Calculated properties

We ran rev-vdW-DF2 on an ordered monolayer of the phosphonic acid C8H19O3P (R-PO(OH)2 → RPO3H* + ½ H2, R = octyl) on bare Ti(0001) (3.37 molecules per nm², 1 per cell) (remark: not checked against measurements; r2SCAN+rVV10's magnetism here may be an artefact; a packing that reacted further is lower, so the layer may not last; without spin, though the layer may be magnetic) and found that its ΔE_rxn per molecule (vs uncoated surface + gas, negative if favourable) is -4.46 eV and its reaction energy per unit area relative to the uncoated surface and gas-phase molecules (negative = favorable) is -15.0 eV/nm².

We ran r2SCAN+rVV10 on a surface Ta atom (bonded to 10 Ta, and to 2 C and W of the adsorbate; 0.1 Å above the adsorbate-free surface's top heavy atom) beside reacted W(CO)6 (split into C5O5W (on Ta) and CO (on Ta)) on bare Ta(110) (coverage 0.81 per nm²) (remark: other products may be lower) and found that its shortest Ta-Ta bond distance is 2.83 Å, its length of the longest tantalum–tantalum bond is 3.63 Å, its minimum Ta–C bond distance to the adsorbed species is 2.10 Å, its maximum Ta–C bond distance to the adsorbate is 2.49 Å and its length of the Ta-W bond to the adsorbed species is 2.82 Å.

When the As_B-As_B associate in cubic BAs (charge 0, atom: As with 2 B at 1.97 Å and 4 As at 2.39 to 2.79 Å, bonded to the defect's own As) is calculated with PBEsol ΔSCF on r2SCAN geometries (remark: such values missed their lab check; one k-point can split like atoms by about 0.3 eV; less sure, as charge may have moved towards the hole), the change in arsenic 3d binding energy from its perfect-crystal value is -1.31 eV.

We ran r2SCAN+rVV10 on wurtzite-type Al0.75Sc0.25N containing Hf at 6.25% of cation sites and charge-balancing cation vacancies at 2.08% of cation sites (biaxially strained (-1%) (0001) film, single Al32Sc12Hf3N48 SQS, coherent polarization reversal through the layered hexagonal phase) and found that its mean anion displacement between the two polarization states, relative to the cations is 1.025 Å and its effective charge per anion over the polarization reversal path is -2.99 e.

When Pca2₁ HfO2 with 6.25% Y on cation sites and 3.12% H on anion sites (fully relaxed, one Hf30Y2O62H2 SQS, uniform switching through the tetragonal P4_2/nmc structure) is calculated with r2SCAN+rVV10 (remark: not checked against measurements), the barrier height for polarization switching is 78.7 meV per formula unit, the reaction energy of polarization switching, E_final − E_initial, without dopant rearrangement is 19.5 meV per formula unit and the spontaneous polarization P_s (half the switched charge along c) is 50.0 μC cm⁻².

We ran transition-state theory on r2SCAN+rVV10 on the reaction Si-Si + CH3OH → Si-OCH3 + H-Si of one molecule with one Si-Si bond in hydrogenated amorphous silicon, with 10% H (modelled as H12Si108) (at one 2.29 Å bond picked as typical, with the attacked Si bonded to 2 H and 2 Si, and the leaving Si to 4 Si at angles of 101°, 103° and 132° to the bond) (remark: not checked against measurements; a learned potential made the glass; other bonds change too; some cells of the glass have a lower form; the highest of 2 saddles; the attacked bond doesn't fully break; a higher saddle may lie on the way; no tunnelling or back reaction) and found that its log10(r/s⁻¹) for the per-bond rate r at 400 °C and an equilibrium gas pressure of 1 bar is -15.3 and its log10(r/s⁻¹) for the per-bond rate r at 900 °C and an equilibrium gas pressure of 1 bar is -6.9.

When an O atom (bonded to 1 Ga and 2 Zn; 2.75 Å from the defect) at an O vacancy holding one H (charge -1; as H on metal; the missing O was bonded to 4 Zn; nearest metals Zn at 1.6 Å, Zn at 1.8 Å, Zn at 2.1 Å, Zn at 2.3 Å and Zn at 3.1 Å) in amorphous oxide of Ga and Zn in the atomic ratio 1:5 is calculated with LAK on r2SCAN geometries (remark: such values missed their lab check; a learned potential made the glass; it may ionize in a larger cell; metals trap two of the electrons, and in HSE06 such forms are almost never as stable as charge +1; the sign means little, as η is near 1), the C_Q (e²qQ/h) of ¹⁷O is 3.12 MHz.

When the gas-phase addition reaction Ir[MeC(NMe)2](CO)2 + CH4 → IrH[MeC(NMe)2](CH3)(CO)2 (Me-amd: N,N'-dimethylacetamidinate) is calculated with PBE0-D3(BJ)//ωB97X-D3(BJ) (remark: the same calculation in ωB97M-V missed its lab check on transition metals' reaction enthalpies), the Δ_rH(298 K) is 43.0 kJ/mol.